## fluorinated β-Ga2O3(010), with 2.9 terminal F and 8.7 bridging F per nm², etch step *GaF2 + HCl(g) → *GaF2-Cl + H (on 1 O) (HCl splitting its H-Cl bond), at a site with one Ga that starts bonded to F at 1.75, F at 1.99, O at 1.87, O at 1.87 and O at 2.05 Å, 1.37 nm² cell
RPBE//r2SCAN+rVV10 results
remark: not checked against measurements; the surface is metastable, as it has a lower form
activation barrier (from the adsorbed state): 0.52 eV
transition-state energy (relative to the separated reactants): 0.51 eV
reverse barrier: 0.44 eV

## zircon (ZrSiO4), nitrogen replacing oxygen, charge +2, spin 1/2, about C1 symmetry, nucleus: Zr with 8 O at 2.04 to 2.53 Å, 3.43 Å from the atom with the most spin
PBEsol on HSE06 geometries results
remark: a lower, rearranged state exists
quadrupole coupling eQVzz/h of ⁹¹Zr: -43.4 MHz
net spin on the atom (in its Voronoi cell): 0.006 electrons

## cubic rocksalt (B1) AlN with magnesium and tungsten substituting 6.25% and 2.08% of the cations, respectively, stress-free, one quasi-random Al44Mg3WN48 cell
LDA results
remark: not checked against measurements
lattice constant a: 4.036 Å

## Si (No. 194), hexagonal-diamond structure, in shear on (0001) along [1-100], other stresses relaxed
PBEsol results
remark: not checked against measurements
engineering shear strain at the peak stress: 24.5 %